Calculated properties

According to LAK with a full core hole on r²SCAN geometries, an O atom (neighbours Ga at 1.87 Å (which has 4 O), Ga at 1.98 Å (4 O), Zn at 2.05 Å (3 O), In at 2.18 Å (5 O); 2.54 Å from the defect) at an O vacancy (charge 0; the missing O was bonded to 2 In, 1 Ga and 1 Zn; nearest metals Zn at 1.7 Å, Ga at 1.7 Å, In at 2.4 Å, In at 2.4 Å and Ga at 3.3 Å) in amorphous multicomponent oxide with In, Ga and Zn cations in a mole ratio of 4:1:1 (1 eV broadening, energy scale calibrated to ZnO's measured peak) (remark: such values missed their lab check; a learned potential made the glass) has an onset of the O K-edge absorption (where the cross-section reaches 0.25 Mb) of 532.28 eV, a centroid of the O K-edge absorption (over 528 to 548 eV) of 538.70 eV, a peak energy of the O K-edge absorption (1st of 3 peaks) of 535.6 eV, a peak energy of the O K-edge absorption (2nd of 3 peaks) of 539.3 eV and a peak energy of the O K-edge absorption (3rd of 3 peaks) of 544.1 eV. According to r²SCAN with a full core hole, an O atom (neighbours Zn at 1.91 Å (which has 3 O), Zn at 2.07 Å (4 O), Zn at 2.14 Å (4 O), In at 2.14 Å (5 O); 2.35 Å from the defect) at an O vacancy (charge +2; the missing O was bonded to 1 In and 3 Zn; nearest metals Zn at 1.7 Å, Zn at 1.9 Å, Zn at 2.5 Å, In at 2.7 Å and Zn at 3.3 Å) in amorphous In-Zn oxide (In:Zn = 1:5) (1 eV broadening, energy scale calibrated to ZnO's measured peak) (remark: such values missed their lab check; a learned potential made the glass; includes a lasting rearrangement of the glass) has an onset of the O K-edge absorption (where the cross-section reaches 0.25 Mb) of 531.80 eV, a centroid of the O K-edge absorption (over 528 to 548 eV) of 538.34 eV, a peak energy of the O K-edge absorption (1st of 2 peaks) of 533.4 eV and a peak energy of the O K-edge absorption (2nd of 2 peaks) of 544.2 eV. According to r²SCAN with half a core hole, an O atom (neighbours In at 2.06 Å (which has 5 O), In at 2.09 Å (6 O), In at 2.09 Å (6 O); 2.95 Å from the defect) at an O vacancy (charge 0; the missing O was bonded to 4 In; nearest metals In at 1.7 Å, In at 2.0 Å, In at 2.5 Å, In at 2.9 Å and Zn at 3.7 Å) in amorphous multicomponent oxide with In, Ga and Zn cations in a mole ratio of 10:1:1 (1 eV broadening, energy scale calibrated to ZnO's measured peak) (remark: such values missed their lab check; a learned potential made the glass) has an onset of the O K-edge absorption (where the cross-section reaches 0.25 Mb) of 531.15 eV, a centroid of the O K-edge absorption (over 528 to 548 eV) of 538.21 eV, a peak energy of the O K-edge absorption (1st of 3 peaks) of 534.1 eV, a peak energy of the O K-edge absorption (2nd of 3 peaks) of 538.3 eV and a peak energy of the O K-edge absorption (3rd of 3 peaks) of 541.9 eV. At the LAK with a full core hole on r²SCAN geometries level, an O atom (neighbours Ga at 1.80 Å (which has 4 O), Ga at 1.81 Å (4 O)) in amorphous multicomponent oxide with In, Ga and Zn cations in a mole ratio of 1:4:1 (defect-free, quenched sample 4, rearranged to a lower form, 1 eV broadening, energy scale calibrated to ZnO's measured peak) (remark: such values missed their lab check; a learned potential made the glass) shows an onset of the O K-edge absorption (where the cross-section reaches 0.25 Mb) of 532.01 eV, a centroid of the O K-edge absorption (over 528 to 548 eV) of 538.42 eV, a peak energy of the O K-edge absorption (1st of 3 peaks) of 534.6 eV, a peak energy of the O K-edge absorption (2nd of 3 peaks) of 537.6 eV and a peak energy of the O K-edge absorption (3rd of 3 peaks) of 543.4 eV.